DFT results

Cl-adsorbed Cu(100) (θ = 7.9 Cl/nm², initially adsorbate-free surface), removal of one surface atom as CuCl(g), 1.01 nm² surface cell; RPBE//r2SCAN+rVV10 (remark: not checked against measurements; an upper bound); energy of removal at the most favourable site found, using surface ligands where any are needed: 2.12 eV
H atom elimination from TaHF3 upon gas-phase electron capture to leave the TaF3⁻ anion; ωB97M-V//ωB97X-D3(BJ) (remark: not checked against measurements); thermodynamic threshold (T = 0 K): 1.87 eV
amorphous In-Ga-Zn oxide (In:Ga:Zn = 4:2:3), O atom (bonded to 1 In, 2 Ga and 1 Zn at 1.88 to 2.18 Å), defect-free, quenched sample 3; r2SCAN with semicore states (remark: such values missed their lab check; a learned potential made the glass); ¹⁷O quadrupole coupling constant (C_Q): 2.93 MHz
otherwise hydrogen-covered silicon (110) face, cell's unreacted Si-H bonds (8, held in place) around the step SiH2Cl* → SiH* + HCl(g) (at two bonded surface atoms (Ge-SiH2Cl and Ge-H)), cell area 1.3 nm²; PBEsol Born charges (remark: not checked against measurements; the product may have lower forms; rough, from few k-points); total stretching-mode intensity IIR after the reaction step (surface-normal field): 39 km/mol
SiF2 adsorbed on hydroxylated monoclinic HfO2(-111), with 2.3 terminal OH and 2.3 bridging OH per nm², coverage 0.76 per nm², intact; rev-vdW-DF2//r2SCAN+rVV10 (remark: not checked against measurements); binding energy to the surface (negative if bound): -1.78 eV
gas-phase dissociation SiMe(NH2) → SiMe + NH2; ωB97M-V//ωB97X-D3(BJ) (remark: not checked against measurements); bond dissociation energy at 0 K: 4.58 eV
gas-phase dissociation SnMe2I2⁻ → SnMe2I + I⁻; ωB97M-V//ωB97X-D3(BJ) (remark: not checked against measurements); ΔE_diss(0 K): 1.37 eV
InP (space group F-43m) doped with 7.3×10²⁰ cm⁻³ Mg occupying 3.7% of the In sublattice, r2SCAN+rVV10-optimized lattice of the undoped material, ordered uncharged dopants; DFT (r2SCAN) (remark: not checked against measurements); average linear lattice strain if the cell were allowed to relax: -0.089 %; linear lattice dilation per unit dopant density: -1.23 Å3; calculated band gap change due to dopant-induced lattice strain alone: 0.016 eV
Sc-doped rocksalt GaN with 58.3% of the cation sites substituted, 0 GPa, Sc28Ga20N48 quasirandom supercell, single configuration; DFT (r2SCAN) (remark: the same calculation in r2SCAN+rVV10 missed its lab check); relative energy with respect to the wurtzite phase: 83.0 meV per formula unit
amorphous multicomponent oxide with In, Ga and Zn cations in a mole ratio of 1:1:4, O atom (of a hydroxyl; neighbours Ga at 1.90 Å (which has 4 O), Zn at 2.04 Å (4 O); H at 0.981 Å; 0.98 Å from the defect) at interstitial H (charge +1; as a hydroxyl; nearest metals Ga at 2.4 Å, Zn at 2.6 Å, In at 2.6 Å, Ga at 3.1 Å and Ga at 3.5 Å); HSE06 ΔSCF on r2SCAN geometries (remark: a learned potential made the glass; without the cell's charged background, about 0.2 eV higher per unit of positive charge); O 1s binding energy relative to the average for oxygen in the defect-free film: 2.00 eV
amorphous Al2O3 with 7.2 OH per nm², reaction OH* + EtSH → SEt* + H2O (EtSH = ethanethiol), 1.11 nm² cell; rev-vdW-DF2//r2SCAN+rVV10 (remark: r2SCAN+rVV10 missed its lab check on barriers; an unconfirmed saddle; one patch of a glass that a learned potential made; other bonds change too; the slab has a lower form); activation energy from the adsorbed state: 0.75 eV; ETS − E(separated reactants): -0.02 eV
gas-phase dissociative ionization e⁻ + ZrEtCl → ZrCl⁺ + C2H5 + 2 e⁻; PBE0-D3(BJ)//ωB97X-D3(BJ) (remark: not checked against measurements; a ground state's spin is unsure); thermodynamic threshold (T = 0 K): 9.52 eV
3C-SiC (F-43m), B on Si's site, 3C polytype, charge 0, spin 1/2, about C3v symmetry, nucleus: Si with 4 C at 1.86 to 1.90 Å, 1.86 Å from the atom with the most spin, mean of 3 alike; PBEsol on HSE06 geometries; spin-up minus spin-down electron count in the atom's Voronoi cell: 0.009 electrons
porous organosilicate glass (SiCOH) with a CH3:Si ratio of 2:3 (Si27C18O45H54 model), reaction Si-O + H2 → Si-H + H-O of one molecule with one Si-O bond, single representative site in the absence of the molecule, bond length 1.61 Å, bond angle 143° at O, nearest neighbors 4 O for the attacked Si and 2 Si for the leaving O; r2SCAN+rVV10 (remark: the glass is a bond-switching model); Bader charge on the attacked Si atom: 3.27 e; Bader charge of the leaving oxygen: -1.64 e
regular Si-N bond near the interface of nitrided SiO2 on Si(001), 1.5 Å into the amorphous SiO2 from interface 1, total charge 0, reaction: Si-N + HF → Si-F + H-N; HISS (remark: one path at one site in one model; may include a change elsewhere in the stack; more than one step, with one saddle converged; not checked against measurements); transition-state energy relative to the isolated neutral site and gas-phase HF: 1.09 eV
vapor-phase NH3 addition to MoOCl4 producing Mo(NH2)(OH)Cl4; ωB97X-D3(BJ); Hirshfeld atomic charge on molybdenum in reactant 1: 0.82 e; d(H–N) of the reacting bond in the second reactant: 1.01 Å; Mayer bond order (MBO) of the reactive H–N bond in the second reactant: 1.00
bare Ru(0001) versus amorphous SiO2 with 4.1 OH per nm², initial uptake of tricarbonyl(trimethylenemethane)ruthenium after the inhibitor trimethoxy(propyl)silane (100 Pa; a full layer wherever it stays), precursor at 10 Pa; transition-state theory on optB88-vdW//r2SCAN+rVV10 (no better than guessing on published processes) (remark: r2SCAN+rVV10 missed its lab check on sticking probabilities; first steps on ideal surfaces, not a film's selectivity; one patch of a glass that a learned potential made; the reference surface relaxed to a lower form; the slab has a lower form; this approach missed its lab check on selectivity; uptake on Ru(0001) may be too high); log10 of the Ru(0001)/SiO2 uptake rate ratio at 150 °C: -3.3; log10 of the Ru(0001)/SiO2 uptake rate ratio at 250 °C: 8.7; log10 of the Ru(0001)/SiO2 uptake rate ratio at 350 °C: 7.4
(Sr, Sn) co-doped layered hexagonal GaN with 8.33% Sr and 8.33% Sn on the cation sites, layers held flat, 0 GPa, Ga40Sr4Sn4N48 quasirandom supercell, single configuration; r2SCAN+rVV10 (remark: not checked against measurements); a: 3.416 Å; unit-cell parameter c: 4.751 Å
a free-standing (111) film of 4 cation layers cut from monoclinic (P21/c) Hf0.5Zr0.5O2, Hf and Zr in alternate planes, bare; one-shot HSE06 on r2SCAN+rVV10 orbitals and geometries (remark: this method missed its lab check; the k-mesh can miss a band edge); mean bulk-based ionization potential (IP) of the top and bottom surfaces: 8.02 eV
reaction in which H2O2 oxidises the Ge–Ge bond of the germanium model fragment Ge(GeH3)F2-GeH3 in an aqueous medium, explicit solvation by 3 extra waters, 1 molar etchant, oxidation in more than one elementary step; B3LYP-D4/C-PCM (remark: this method missed its lab check; ωB97M-V's barriers for Ge and SiGe are far above those from measured etch rates); ΔG at 25 °C from the lower to the upper of the two points defining the ωB97M-V barrier: 104.5 kJ/mol
indium zinc oxide (amorphous, 1 In per 1 Zn), O atom (bonded to 2 In and 2 Zn at 1.96 to 2.23 Å), quenched sample no. 3, free of defects; DFT (r2SCAN) (remark: such values missed their lab check; a learned potential made the glass); ¹⁷O quadrupole coupling constant (C_Q): 1.88 MHz; asymmetry parameter of the nuclear quadrupole interaction: 0.68
cleavage of the Ga–O bond by H2SO4 in water for the Ga(OH)2(H2O)-OGa(OH)2(H2O) cluster model of Ga2O3, pathway with the new ligand coordinating to the metal first, 3 additional explicit waters, preformed etchant complex at 1 mol/L; ωB97M-V/SMD//B3LYP-D4 (remark: this method missed its lab check; the metal has fewer neighbors than in many solids, so may react far more easily than its film; the metal may hold too few waters; ωB97M-V's barriers on metals are below measured ones; forms with a further bridge, which can be much lower, were left out); effective activation Gibbs energy at 25 °C (maximum rise above the lowest preceding minimum, reactants included): 56.7 kJ/mol; decadic logarithm of the Eyring–Polanyi rate per bond in s⁻¹ at 25 °C with the pre-formed etchant complex at 1 mol dm⁻³: 2.9
low-density a-InGaZnO4 (ρ = 4.75 g/cm³), O atom (bonded to 2 Ga and 1 Zn; 3.54 Å from the defect) at interstitial H (charge -1; as a hydroxyl; nearest metals Zn at 2.5 Å, In at 2.8 Å, Ga at 2.9 Å, In at 2.9 Å and Ga at 3.5 Å); HSE06 on r2SCAN geometries (remark: such values missed their lab check; a learned potential made the glass; it may ionize in a larger cell; metals trap two of the electrons, and in HSE06 such forms are almost never as stable as charge +1; includes a lasting rearrangement of the glass); ¹⁷O quadrupole coupling constant (C_Q): 6.12 MHz
Al(CH3)2Cl(ads) on Al3Sc(111) with Al/Sc termination; optB88-vdW//rev-vdW-DF2 (remark: the same calculation in rev-vdW-DF2 missed its lab check on binding energies; some starts fell apart, so it may be short-lived); harmonic free energy of adsorption at 10 Pa and 200 °C: -0.15 eV; harmonic free energy of adsorption at 10 Pa and 300 °C: 0.11 eV; harmonic free energy of adsorption at 10 Pa and 400 °C: 0.37 eV
two-atom system of uncharged Ge and La in free space, lowest electronic state found, unrestricted calculation; scalar-relativistic r2SCAN; net unpaired electron count at an internuclear distance of 0.3 Å: 1; net unpaired electron count at an internuclear distance of 0.35 Å: 1; net unpaired electron count at an internuclear distance of 0.4 Å: 1; net unpaired electron count at an internuclear distance of 0.45 Å: 1; net unpaired electron count at an internuclear distance of 0.5 Å: 1; net unpaired electron count at an internuclear distance of 0.6 Å: 7
Ag, substitutional Hf atom (Hf_Ag); RPBE (remark: the same calculation in PBEsol missed its lab check); one third of the trace of the isotropic elastic dipole tensor, Tr(P)/3 (positive if the defect expands the lattice): 0.9 eV
cation-codoped polar orthorhombic ZrO2 containing Y (6.25% of cation sites) and Ta (6.25% of cation sites), in-plane lattice fixed to the polar phase's (001) plane at 0% biaxial strain, most stable orientation of this phase, one Zr28Y2Ta2O64 special quasirandom structure; r2SCAN+rVV10; effective coordination number of yttrium: 6.8; mean Y bond length: 2.263 Å; effective coordination number of zirconium: 6.7; mean Zr bond length: 2.146 Å; effective coordination number of tantalum: 6.6; mean Ta bond length: 2.045 Å
baddeleyite (ZrO2), W atom occupying a Zr lattice site (W_Zr); DFT (r2SCAN); net atomic charge of W from Bader analysis, defect charge state +2: 3.15 e; net atomic charge of W from Bader analysis, defect charge state +1: 2.82 e; net atomic charge of W from Bader analysis, defect charge state 0: 2.48 e; net atomic charge of W from Bader analysis, defect charge state -1: 2.22 e; net atomic charge of W from Bader analysis, defect charge state -2: 1.96 e
α-quartz SiO2, C–As complex (C_O–As_Si), charge 0, spin 1/2, about C1 symmetry, nucleus: Si with 4 O at 1.60 to 1.64 Å, 2.81 Å from the atom with the most spin; hybrid DFT (HSE06) (remark: the isotropic part lacks core polarization); eigenvalue of A(²⁹Si) closest to zero: -42.6 MHz; middle principal silicon-29 HFC value by magnitude: -42.9 MHz; largest-magnitude principal value of the ²⁹Si hyperfine tensor: -53.4 MHz
first transition state in the aqueous cleavage of the Si-O bond of Si(OSiH3)F2-OSiH3 (a cluster model of SiO2) by water (helped by ethylenediamine), 3 further explicit waters, etchant at 1 mol/L, associative path; at this point: Si-O forms; ωB97M-V/SMD//B3LYP-D4; Si-O Wiberg bond order (bond to the leaving group): 0.76; IAO partial charge of the central Si: 2.02 e; intrinsic atomic orbital (IAO) charge of the departing oxygen: -1.01 e; Wiberg bond index of the forming Si–O bond: 0.18
the gas-phase dissociative electron attachment e⁻ + Si(OH)(OtBu) → Si(OH) + OtBu⁻; PBE0-D3(BJ)//ωB97X-D3(BJ) (remark: not checked against measurements); thermodynamic threshold (T = 0 K): 2.97 eV
cation-codoped polar orthorhombic ZrO2 containing Sc (3.12% of cation sites) and V (3.12% of cation sites), fully relaxed, one Zr30ScVO64 special quasirandom structure (SQS), single-domain, x_1 along the long axis and x_3 along P, with P referenced to fluorite; r2SCAN+rVV10; clamped-ion e33: 0.65 C/m2; e33^int: -2.39 C/m2; elastic constant C33 without internal-strain relaxation: 426 GPa